Q: What does HISS + one-dimensional multiphonon theory with HSE06 coupling give for a complex of antisite Si on the C sublattice and a substitutional Mg impurity at the Si site in 4H-SiC (on the quasi-cubic site of C and the quasi-cubic site of Si, net spin 0 μB at charge 0 and 1 μB at charge -1) (remark: other routes probably dominate; such values missed their lab check badly, and real capture can be far faster)?
A: The direct non-radiative multiphonon capture cross-section for holes at 300 K, defect initially in charge state -1 is 7.8e-22 cm².